With PET-MAD-S 1.6+D3(BJ) (machine-learned potential), we obtain for MoSeS [P-3m1] (ε_biax = +1.2% in the (0001) plane) an atomic volume of 20 Å³/atom.